Computed values

CaZrSe₃ (calcium zirconium selenide) (Pnma) | LDA (remark: doubtful: the gap is so narrow that the bands may be inverted) | hole eff. mass (directional harmonic avg.): 0.610 m0
Pb2ScNbO6 (C2/m) | PBEsol | hole eff. mass (directional harmonic avg.): 0.678 m0 | median energy of optical transitions: 5.646 eV
Ca₅P₈ (C2/m) | LDA | hole eff. mass (directional harmonic avg.): 0.573 m0
MgNa₂SnS₄ (P4̄2m), on the lattice of MgAg2SnS4 | rSCAN (remark: doubtful) | hole eff. mass (directional harmonic avg.): 2.325 m0